DFT results

molybdenum mononitride (MoN) in P63/mmc, no. 194, non-spin-polarized
functional: r²SCAN
density: 9.14 g/cc
E_coh: 5.71 eV/atom
electronic density of states at the Fermi level N(E_F): 0.347 per eV per atom
measured: MoN (hexagonal): density 9.18 g/cm³ (theoretical (full) density)

TiCoF6 in R-3, no. 148
functional: r²SCAN+U
interstitial lithium storage capacity: 118 mAh/g
average voltage V_ave on Li uptake: 2.60 V

ordered CuSe0.5S1.5 in R-3, no. 148
functional: derived from the RPA on formation and cohesion (on PBEsol's orbitals)
E_form(RPA) normalised by the number of S atoms: -0.28 eV

CdInBr3 in Pnma
functional: r²SCAN+rVV10
magnetic moment per atom: 0.0 μB/atom

Ti2Nb7Cu in R-3m
functional: r²SCAN
volume: 17 Å³/atom

InTlCl2 in R-3m, no. 166
functional: r²SCAN+rVV10
enthalpy of formation: -1.0 eV/atom

CrCdF5 in C2/c, no. 15
functional: r²SCAN+U
maximum local moment m_max: 2.38 Bohr magnetons
magnetization: 0.00 T
min(E_non-FM) − E_FM: -2 meV per magnetic atom

OsCsO4 in I41/a, no. 88
functional: r²SCAN
volume: 22 Å³/atom

GdCs3I6 in R-3, no. 148
functional: GGA-PBE
magnetic moment per atom: 0.7 μB/atom

ReAu2Br2Cl4 in P21212, no. 18
functional: r²SCAN+rVV10
maximum local moment m_max: 1.55 Bohr magnetons
magnetization: 0.00 T
magnitude of the spin polarization at the Fermi level: 0.0 %
min(E_non-FM) − E_FM: -40 meV per magnetic atom

Bi in P6/mmm
functional: r²SCAN+rVV10
enthalpy of formation: 0.1 eV/atom

Pb4O8BP in P21/c, no. 14
functional: r²SCAN+rVV10
density: 7.93 g/cc
formation energy ΔE_cp relative to the most competing phases: -5 meV per atom
E_coh: 5.15 eV/atom

Li3FeO4 in C2/c
functional: r²SCAN+U
maximum local moment m_max: 2.53 Bohr magnetons
magnetization: 0.00 T
min(E_non-FM) − E_FM: -17 meV per magnetic atom

AlSO4F in Pnma, no. 62
functional: HSE06
calculated direct gap E_g^dir: 8.46 eV
density: 3.11 g/cc
formation energy ΔE_cp relative to the most competing phases: 8 meV per atom

AuTl2 in Pnma
functional: r²SCAN
calculated band-gap energy: 0.0 eV
measured: AuTl2 (CuAl2 type (C16), metastable, I4/mcm): band gap 0 eV (a metal, no gap)

magnesium acetylide (MgC2) in P42/mnm, no. 136
functional: GGA-PBE
density: 2.07 g/cc
formation energy ΔE_cp relative to the most competing phases: 424 meV per atom
E_coh: 5.32 eV/atom
measured: density 2.1 g/cm³ (tetragonal)